Crystal & Symmetry & Case & Theory & Remark & Result \\
\hline
LaYCu₂O₂Se₂ & P4mm & - & r2SCAN & - & net magnetization 0.00 μB per atom \\
HfGa₃₁Sb₃₂ & P4̄3m & - & r2SCAN+rVV10 & the magnetic order is undecided & net magnetization 0.01 μB per atom \\
Hf₄ZrC₄ & I4/m & (3 1 0) surface & r2SCAN & - & surface energy γ 2.01 J m-2 \\
Fe₃Al₂Si₃ & P1̄ & temperature: 300, doping: 20 & r2SCAN & - & N_v*K* for holes (p = 10²⁰ cm⁻³, T = 300 K) 2.6; p-type PF_max (300 K, τ = 10 fs) 9.6 μW/(cm K²); doping-optimized p-type power factor along the most favorable axis at 300 K for a 10 fs scattering time 12.2 μW/(cm K²); p-type PF_best/PF_worst at 300 K and the optimal doping for the best axis 2.4 \\